Crystal & Symmetry & System & Theory & Remark & Result \\
\hline
orthorhombic TaPt2 & Cmcm, orthorhombic & crystal structure from r²SCAN, lattice constants ordered c < b < a & PBEsol & - & ballistic conductance per area (across the (001) plane) 0.537 ×10¹⁵ S/m²; ballistic conductance per area (across the (100) plane) 0.420 ×10¹⁵ S/m²; ballistic conductance per area (across the (010) plane) 0.488 ×10¹⁵ S/m²; ballistic conductance per area (across the (110) plane) 0.484 ×10¹⁵ S/m²; ballistic conductance per area (across the (101) plane) 0.520 ×10¹⁵ S/m²; ballistic conductance per area (across the (011) plane) 0.481 ×10¹⁵ S/m² \\
neutral Na atom interacting with a neutral Cu atom in vacuum & - & most stable electronic state found within the spin-unrestricted approach & scalar-relativistic r2SCAN & - & net number of unpaired spins (0.45 Å apart) 0.00; net number of unpaired spins (0.5 Å apart) 0.00; net number of unpaired spins (0.6 Å apart) 2; net number of unpaired spins (0.7 Å apart) 2; net number of unpaired spins (0.8 Å apart) 2; net number of unpaired spins (1.2 Å apart) 0.00 \\
transition state of the gas-phase reaction Mo(N(CH3)2)4 + SiH3NHSiH3 → Mo(N(SiH3)2)(N(CH3)2)3 + HN(CH3)2 & - & singlet path; second reactant: a molecular model of an imide bridge; surface modeled: silicon nitride & ωB97X-D3(BJ) & - & Mo-N distance (breaking bond) 2.14 Å; Mo-N Mayer bond order (breaking bond) 0.61; H-N distance (breaking bond) 1.23 Å; H-N Mayer bond order (breaking bond) 0.51; Mo-N distance (forming bond) 2.51 Å; Mo-N Mayer bond order (forming bond) 0.29 \\
a-InGaZnO4 obtained at a quenching rate of 270 K ps⁻¹ & - & H atom (neighbours Zn at 1.62 Å (which has 3 O), Zn at 1.65 Å (2 O); nearest O at 2.71 and 2.84 Å) at an O vacancy holding two H (charge 0; as two H on metals; the missing O was bonded to 3 Zn; nearest metals Zn at 1.6 Å, Zn at 2.1 Å, Zn at 2.3 Å, Zn at 3.1 Å and In at 3.7 Å) & r2SCAN & such values missed their lab check, which had only other elements; a learned potential made the glass & quadrupole coupling C_Q of ²H 0.071 MHz; field-gradient asymmetry η 0.47 \\
rock-salt MgO with 1 Ba for Mg in 16 formula units & - & stress-free, space group Im-3m, pseudocubic axes a ≤ b ≤ c & PBEsol on r2SCAN+rVV10 geometries & this method missed its lab check & optical permittivity along a 3.39; optical permittivity along b 3.39; optical permittivity along c 3.39 \\
Ir(111) with a quarter monolayer of O adsorbed at fcc hollows in a (2×2) pattern & - & Cl atom (bonded to 3 Ir of the surface) of reacted ClF3 (split into Cl (on Ir) and 3 × F (on Ir)), surface coverage 0.98 nm⁻² & RPBE ΔSCF on r2SCAN+rVV10 geometries & its lab check passed, but had no case like this; other products may be lower & core-level Cl 2p3/2 binding energy (from the Fermi level, calibrated to one measured line) 198.13 eV \\
Al on Ni's site in amorphous Zr61Ni39 & - & mean over sites & r2SCAN & this method missed its lab check; a learned potential made the glass; some hops differ from the host atom's; only 2 sites gave a value; sites were chosen for an easy hop of the host's atom & activation energy of the vacancy hop relative to Ni's own (barrier difference less binding) 0.03 eV \\
gas-phase dissociation SiH2(tBu)⁺ → SiH2⁺ + tBu & - & - & ωB97M-V//ωB97X-D3(BJ) & not checked against measurements & dissociation energy at 0 K 4.54 eV \\